Calculated properties

When the silver silicide Ag6Si (#123) is calculated with HSE06, the bulk modulus B_0 is 86 GPa.
When In7GaAs4P4 (#6) is calculated with PET-OMat-S (machine-learned potential), the bulk modulus B_0 is 54 GPa.
When Mn6CN2 (#162) is calculated with PBEsol, the bulk modulus B_0 is 249 GPa.
We ran MACE-MPA-0 (machine-learned potential) on ZrCoGe (P63/mmc) and found that its bulk modulus B_0 is 139 GPa.
When the barium iron manganese phosphide BaFeMnP2 (#119) is calculated with MACE-MPA-0 (machine-learned potential), the bulk modulus B_0 is 86 GPa.
When Ba4Mg3Cu (P4/mmm) is calculated with PET-OMAD-S (machine-learned potential), the bulk modulus B_0 is 19 GPa.
We ran MACE-MPA-0 (machine-learned potential) on PtCo2PdNi4 intermetallic (#47) and found that its bulk modulus B_0 is 203 GPa.
We ran PBEsol on the sodium lutetium scandium telluride Na2LuScTe4 (#10) and found that its bulk modulus B_0 is 34 GPa.
We ran PBEsol on Pd7Cd intermetallic (#225) and found that its bulk modulus B_0 is 186 GPa.
We ran MACE-MPA-0 (machine-learned potential) on Ta3Ni intermetallic (#223) and found that its bulk modulus B_0 is 173 GPa.
When SrMgPd2Hg (I-4m2) (on the lattice of SrMgPd2Zn) is calculated with r2SCAN, the bulk modulus B_0 is 96 GPa.
When HgTaNi2 (P4/mmm) is calculated with PBEsol, the bulk modulus B_0 is 165 GPa.